First-principles data

Calculations on K3Fe2Cl9 (C2) with r2SCAN+U+rVV10 yield a decomposition energy ΔE_d (compound minus competing phases) of 1 meV atom⁻¹. Calculations on CsP2ON3 (Imma) with r2SCAN+rVV10 yield a decomposition energy ΔE_d (compound minus competing phases) of 79 meV atom⁻¹.